Formula; Symmetry; System; Method; Result
α-Ga2O3; No. 167; Mg dopant on a Ga site (Mg_Ga); DD-RSH-CAM; "zero-phonon line for electron capture in charge state 0 4.07 eV; lattice relaxation energy for electron capture by the 0 charge state 1.64 eV; ⟨ħω⟩ (e⁻ capture, initial q = 0) 53 meV; lower-bound Huang-Rhys factor for capture of an electron by the defect with charge 0 30.6; classical barrier height E_b for radiationless electron capture at defect charge 0 0.91 eV; vertical emission energy for radiative electron capture by the 0 state 2.43 eV"
BaIn(BO3)F2; No. 176; neutral vacancy on the F sublattice (V_F), fluorine chemical potential at its upper limit; DFT (r2SCAN); "unrelaxed E_form 5.70 eV; change in total magnetic moment 1 μ_B"